r2SCAN predicts that Ca₂InSbO₆ (C2/m) has a frequency of the lowest Γ-point optical mode (negative values denote imaginary frequencies) of 59.42 cm⁻¹, a ⟨ε∞⟩ of 3.868 and a directionally averaged long-wavelength refractive index of 1.967.
HSE06 gives ZnPtH₆ (R3̄) a frequency of the lowest Γ-point optical mode (negative values denote imaginary frequencies) of -48.28 cm⁻¹.
PBEsol predicts that BaSi2 (P4332) (+1% biaxial strain in the (111) plane) has a frequency of the lowest Γ-point optical mode (negative values denote imaginary frequencies) of 53.40 cm⁻¹.
LDA predicts that Pb₂GeSn (R3̄m) has a frequency of the lowest Γ-point optical mode (negative values denote imaginary frequencies) of 23.50 cm⁻¹.
PBEsol gives Mg3ZnO4 (Pmm2) (at 4 GPa) a frequency of the lowest Γ-point optical mode (negative values denote imaginary frequencies) of 84.11 cm⁻¹, a lattice thermal conductivity (κxx + κyy + κzz)/3 at 300 K of 29.87 W/(m K) and an isotropic average of the lattice thermal conductivity tensor at 300 K in the absence of isotopic disorder of 31.03 W/(m K).
PBEsol predicts that Mg₃HfPd₄ (P4/mmm) has a frequency of the lowest Γ-point optical mode (negative values denote imaginary frequencies) of 58.76 cm⁻¹.
r2SCAN predicts that K₂BaSnI₆ (R3) ([112̄0] axis strained uniaxially by +1.6%) has a frequency of the lowest Γ-point optical mode (negative values denote imaginary frequencies) of 28.91 cm⁻¹.
PET-OMat-S (machine-learned potential) gives half-Heusler MgPtSb (-0.5% isotropic strain within the (110) plane) a frequency of the lowest Γ-point optical mode (negative values denote imaginary frequencies) of 121.9 cm⁻¹.
PBEsol gives monoclinic AgCNS a frequency of the lowest Γ-point optical mode (negative values denote imaginary frequencies) of 29.20 cm⁻¹, a ⟨ε∞⟩ of 5.065 and a directionally averaged long-wavelength refractive index of 2.251.
r2SCAN gives Ta₂P₃ (P6̄m2) a frequency of the lowest Γ-point optical mode (negative values denote imaginary frequencies) of 108.0 cm⁻¹.
PBEsol predicts that CsLaTe₂ (P6₃/mmc) has a frequency of the lowest Γ-point optical mode (negative values denote imaginary frequencies) of 27.63 cm⁻¹, a ⟨ε∞⟩ of 6.359, a lattice thermal conductivity (κxx + κyy + κzz)/3 at 300 K of 1.667 W/(m K), a lattice thermal conductivity κ⊥ (normal to c) at 300 K of 1.912 W/(m K), a lattice thermal conductivity parallel to c (300 K) of 1.176 W/(m K) and an isotropic average of the lattice thermal conductivity tensor at 300 K in the absence of isotopic disorder of 1.671 W/(m K).
PBEsol predicts that Ba₂YAuO₆ (Fm3̄m) has a frequency of the lowest Γ-point optical mode (negative values denote imaginary frequencies) of 27.29 cm⁻¹, a ⟨ε∞⟩ of 5.685, a directionally averaged long-wavelength refractive index of 2.384 and a birefringence (ne − no) of 0.000.
HSE06 predicts that Mg₂ScPd₃ (P4/mmm) ([110] axis strained uniaxially by -1.5%) has a frequency of the lowest Γ-point optical mode (negative values denote imaginary frequencies) of 86.01 cm⁻¹.
r2SCAN predicts that YPb₂ (Cmcm) ((100) plane strained biaxially by +1.5%, remaining dimensions unchanged) has a frequency of the lowest Γ-point optical mode (negative values denote imaginary frequencies) of 28.82 cm⁻¹.
MACE-MPA-0 (machine-learned potential) predicts that NiAuBi3 (P21/m) has a frequency of the lowest Γ-point optical mode (negative values denote imaginary frequencies) of 29.67 cm⁻¹.
PET-OMAD-S (machine-learned potential) predicts that SbTe₅ (P2/m) has a frequency of the lowest Γ-point optical mode (negative values denote imaginary frequencies) of 35.65 cm⁻¹.